Simulation summary

compound & space group & functional & mean atomic volume [Å3/atom] \\
\hline
C$_6$H$_6$IP & P2$_1$/m, No. 11 & r2SCAN+D3(BJ) & 13 \\
Cr1 Mo6 Nb1 & Cmmm, No. 65 & DFT (PBEsol) & 15 \\